Simulation summary

* tetragonal Al1 Au2 Cu4 (I4/mmm, #139): r2SCAN field gradient Vzz (Au) 17.7 ×10²¹ V/m², field gradient's asymmetry (Au) 0.34
* tetragonal Al8 Fe4 Zr1 (I4/mmm, #139): r²SCAN + SOC magnetic anisotropy constant -0.18 MJ/m³, magnetic anisotropy energy -0.052 meV per magnetic atom
* orthorhombic Ho2 S5 Zr1 (Pnma, #62): r2SCAN hole polaron mass 0.75 m_e
* triclinic Au2 Pd2 Zn5 (P-1, #2), 197Au Mössbauer parameters: r2SCAN quadrupole splitting (Au) -0.70 mm/s, field gradient Vzz (Au) -6.43 ×10²¹ V/m², field gradient's asymmetry (Au) 0.42
* tetragonal Co9 Ti1 V2 (P4/mmm, #123): r²SCAN + SOC orbital moments (spins along a, Ti) -0.013 μB
* BaV2P2 (I4/mmm): r²SCAN + SOC magnetic anisotropy constant 0.20 MJ/m³, magnetic anisotropy energy 0.064 meV per magnetic atom
* tetragonal Si3Ge (210) [diamond structure (310)] grown on tetragonal Pb2ZrTiO6 (100) [perovskite (110)]: r²SCAN+rVV10 with HSE06 band edges (remark: this method missed its lab check) conduction offset (film less substrate) 0.87 eV
* Y2Au2Al3 (C2/m), 197Au Mössbauer spectrum: r2SCAN quadrupole splitting (Au) 2.14 mm/s, field gradient Vzz (Au) 19.4 ×10²¹ V/m², field gradient's asymmetry (Au) 0.48
* monoclinic Th(NO3)2(OH)2·2H2O (C2/c, #15), holes: HSE06 + SOC (remark: The holes are so heavy that they may hop rather than move in bands, which the calculation assumes) Seebeck coefficient at 300 K (doping 1e+18 per cm³) 792 μV/K, Seebeck coefficient at 300 K (doping 1e+19 per cm³) 594 μV/K, Seebeck coefficient at 300 K (doping 1e+20 per cm³) 395 μV/K, Seebeck coefficient at 300 K (doping 1e+21 per cm³) 191 μV/K
* NASICON-type CaHf4(PO4)6, at 300 K: r2SCAN frequency below which heat is carried in 100 nm grains (90%) 177 cm-1
* monoclinic Al2 Cu2 S1 Te3 (C2, #5), Co_Cu defect: DD-RSH-CAM transition level above valence band (+1/0) 1.82 eV, transition level below conduction band (+1/0) 0.65 eV
* orthorhombic Fe1 Ir3 (Cmmm, #65): r2SCAN field gradient Vzz (Fe) -0.29 ×10²¹ V/m², field gradient's asymmetry (Fe) 0.19
* vertical SnS2/BiOI heterostructure of monolayers: r²SCAN+rVV10 interface dipole 0.039 eV
* Zr3IrPdAuZn3 (P-6), 197Au Mössbauer spectrum: r2SCAN quadrupole splitting (Au) 2.02 mm/s, field gradient Vzz (Au) 19.0 ×10²¹ V/m², field gradient's asymmetry (Au) 0.00
* tsumoite (bismuth monotelluride): HSE06 + SOC undoped Seebeck coefficient with scattering by density of states (300 K) 18 μV/K
* triclinic Ba1 O21 V8 (P-1, #2), Si_V defect, site 2i at 0.46 0.18 0.08: r²SCAN with HSE06 band edges (remark: further charges may be stable) zero phonon line (hole capture at charge -1) 1.55 eV
* orthorhombic Ca5 P1 Sb2 (Pnma, #62): r²SCAN+rVV10 hole mass (along b) 1.2 m_e, hole mass (along c) 5.0 m_e, hole mass (along a) 44 m_e
* BaAu2Zn (R-3m): r2SCAN field gradient Vzz (Au) 23.1 ×10²¹ V/m², field gradient's asymmetry (Au) 0.00
* Zn2SiO4 (I-42d): GW (G₀W₀@r²SCAN) calculated least direct gap 5.89 eV, quasiparticle weight at valence top 0.79, quasiparticle weight at conduction bottom 0.85, calculated band gap with spin-orbit coupling 5.84 eV, calculated least direct gap with spin-orbit coupling 5.89 eV [lab value: Zn2SiO4 (willemite, R-3): band gap 5.4 eV]
* orthorhombic C4 Nb1 Ti3 (Cmmm, #65): r2SCAN rms displacement along one axis at 298 K (Ti) 0.052 Å, rms displacement along one axis at 298 K (Nb) 0.049 Å, rms displacement along one axis at 298 K (C) 0.057 Å
* triclinic P10 Si7 Sr1 (P1, #1): r2SCAN rms displacement along one axis at 0 K (Sr) 0.059 Å, rms displacement along one axis at 0 K (Si) 0.049 Å, rms displacement along one axis at 0 K (P) 0.050 Å
* Zr2CoRu (P4/mmm): r²SCAN + SOC magnetic anisotropy constant -0.058 MJ/m³, magnetic anisotropy energy -0.024 meV per magnetic atom
* monoclinic S6 Sc1 Y3 (P21/m, #11), holes: HSE06 + SOC Seebeck coefficient at 300 K (doping 1e+21 per cm³) 5 μV/K
* monoclinic Li2 Mn1 O8 P2 V1 (P21/m, #11): r²SCAN + SOC magnetic anisotropy constant 0.033 MJ/m³, magnetic anisotropy energy 0.015 meV per magnetic atom
* trigonal Co1 Ni2 Ti3 (P-3m1, #164): r²SCAN + SOC magnetic anisotropy constant -0.0075 MJ/m³, magnetic anisotropy energy -0.0015 meV per magnetic atom
* FePt2Au (R-3m): r2SCAN field gradient Vzz (Pt) 10.5 ×10²¹ V/m², field gradient's asymmetry (Pt) 0.00, field gradient Vzz (Au) 4.71 ×10²¹ V/m², field gradient's asymmetry (Au) 0.00
* Ca2Co2P2N (C2/m): r²SCAN + SOC magnetic anisotropy constant 0.33 MJ/m³, magnetic anisotropy energy 0.11 meV per magnetic atom
* 1L SnSe supported on 1T-TaSe2: r²SCAN+rVV10 change of vacuum level on adding the sheet -0.345 eV
* Hf2Fe3Ge (P63/mmc): r²SCAN + SOC orbital moments (spins along c, Hf) -0.045 μB, orbital moments (spins along c, Ge) 0.000 μB, orbital moments (spins along a, Hf) -0.054 μB, orbital moments (spins along a, Ge) -0.003 μB
* amorphous AlN (atomic ratio Al:N = 50:50), Te_Al defect: HSE06 (remark: this method missed its lab check in oxides; a learned potential made the glass) standard deviation over sites of the vertical level above valence band (charge +3 to +2) 0.85 eV
* hexagonal F3 Ga2 O9 P3 (P63/m, #176), at 300 K: r2SCAN four phonon percent of heat carrying phonons scattering 11, tunnelling percent of conductivity 17
* Dy3SbO3 (C2/m): r2SCAN hole polaron mass 0.50 m_e